gas-phase reaction LuEt3 → LuEt2 + Et
functional: PBE0-D3(BJ)
reactant Lu-C distance to the leaving group: 2.279 Å
overall Wiberg-Mayer bond order between the leaving ligand and the rest of the complex: 0.75
relaxed force constant of the breaking bond: 164 N/m
q$_{Bader}$(leaving ligand) in the reactant: -0.64 e
vertical electronic dissociation energy (unrelaxed fragments): 303 kJ mol⁻¹